We ran r2SCAN meta-GGA on Ta5Ru in Cmmm and found that its lowest optical-branch frequency at the BZ center (negative for an imaginary mode) is 104.1 cm-1.
When MgWRh2 in P4/mmm is calculated with DFT (PBEsol), the stiffness matrix element C13 is 129.9 GPa, the stiffness matrix element C33 is 217.9 GPa, the stiffness matrix element C44 is 123.8 GPa, the polarization-averaged intraband plasma energy is 6.451 eV, the intraband plasma energy for polarisation parallel to the basal plane is 6.236 eV and the intraband plasma frequency ωp (E ∥ c) is 6.860 eV.